Simulation summary

| Compound | Space group | System | Method | Remark | Result |
|---|---|---|---|---|---|
| Ga3AlP3As | Pmm2 | neutral Ga vacancy (site 2 of 3), relative to the pure elements, supercell of 32 atoms | r2SCAN | - | defect formation enthalpy ΔHf 4.75 eV |
| Sr2Ti2AsSbOF2 | I4mm | - | PBEsol | - | average volume per atom 18.1 Å^3/atom |
| InGa3AlP5 | Cm | - | LDA | doubtful: it includes the strain energy of another functional's geometry | formation enthalpy -0.41 eV atom⁻¹ |
| Zr2V3Cr | R-3m | Ta on the Zr site, substituted fraction x = 1/8 | HSE12s | - | DOS within ~0.4 eV of EF 0.776 states/eV per atom |
| Y6As2PS3 | P-1 | Se on the S site (site 2 of 2), substituted fraction x = 1/9 | r2SCAN | - | lattice parameter a 4.012 Å; lattice parameter b 8.018 Å; lattice parameter c 8.966 Å; ⟨d⟩ from the doped site to its 6 NNs 2.895 Å; ΔV_atom/V_atom 0.732 % |
| WMo2Cr(110) surface | P4/mmm | 8.7 Å thick layer | LDA | doubtful: it includes the strain energy of another functional's geometry | surface energy σ 3.33 J m⁻² |
| K3Au3As2 | R-3m | - | PBEsol | - | average volume per atom 26.8 Å^3/atom |
| Cr3Si-type Mo3Al | - | Si on the Al site, substituted fraction x = 1/8 | r2SCAN-L | - | DOS within ~0.4 eV of EF 0.466 states/eV per atom |